Calculated properties

crystal; case; theory; remark; segregation energy relative to a substitutional site in bulk Mo (negative = favorable segregation) [eV]
Br-doped Σ5 (210)[001] symmetric tilt grain boundary of bcc Mo; substituting on the most compressed Mo site, one solute atom per 0.89 nm²; r2SCAN meta-GGA; this method missed its lab check; -0.68